Simulation summary

Crystal	Symmetry	Functional	Directionally averaged hole effective mass (harmonic mean) [mₑ]
InBN2	P3m1	rev-vdW-DF2	0.342